According to PBE0, BaAu2SiS3Se (P1) (P1 order with 50% unlike pairs) has a theoretical E$_{gap}$ of 2.4 eV.
At the rVV10 level, GeBr$_{4}$ (I$\bar{4}$2m) (remark: doubtful) shows an electron effective mass m* of 0.61 m0.
According to r2SCAN, ScPtCuIn (F$\bar{4}$3m) has a unit-cell edge length a of 6.471 angstrom, a mass density of 10.26 g/cm³ and an average nearest-neighbor distance of 2.802 angstrom.
At the MS0 level, Hf$_{2}$NbB$_{4}$ (Immm) shows an enthalpy of formation of -0.8 eV per atom.